DFT results

Task: estimate the r2SCAN meta-GGA result for common salt (NaCl) in Fm-3m (sheared along [11-2] on (111), cell otherwise free to relax).
Answer: lowest vibrational frequency of a small supercell strained 21% in shear (rigid translations removed, imaginary shown as negative) 1.58 THz and lowest vibrational frequency of a small supercell strained 24.5% in shear (rigid translations removed, imaginary shown as negative) 0.93 THz